Computed values

Compound, Symmetry, Case, Theory, Calculated energy gap at the surface [eV]
Sn(SCN)F(011) surface, #62, "outermost layer S, subsurface C", r²SCAN+rVV10, 2.96